Computed values

r²SCAN predicts that the O_C-V_C associate in 3C-silicon carbide (in its lowest form at each charge) (remark: not checked against measurements) has a relaxation volume (charge 0) of -1.3 Å³, a slope of the formation energy with tensile biaxial strain in the (001) plane (charge 0, minimum over orientations) of -52 meV/%, a slope of the formation energy with tensile biaxial strain in the (001) plane (charge 0, maximum over orientations) of 64 meV/%, a slope of the formation energy with tensile strain under uniaxial stress along [110] (charge 0, minimum over orientations) of -106 meV/% and a slope of the formation energy with tensile strain under uniaxial stress along [110] (charge 0, maximum over orientations) of 173 meV/%.

DD-r2SCAN gives a vacancy of O in cubic Sc2O3 in Ia-3 (in its lowest form at each charge) (remark: not checked against measurements) a relaxation volume (charge +2, Fermi level at the valence band top) of 3.0 Å³, a relaxation volume (charge +2, Fermi level at the conduction band bottom) of 5.6 Å³, a slope of the formation energy with tensile biaxial strain in the (001) plane (charge +2, Fermi level at the valence band top, minimum over orientations) of -45 meV/%, a slope of the formation energy with tensile biaxial strain in the (001) plane (charge +2, Fermi level at the valence band top, maximum over orientations) of -34 meV/%, a slope of the formation energy with tensile strain under uniaxial stress along [110] (charge +2, Fermi level at the valence band top, minimum over orientations) of -48 meV/% and a slope of the formation energy with tensile strain under uniaxial stress along [110] (charge +2, Fermi level at the valence band top, maximum over orientations) of 17 meV/%.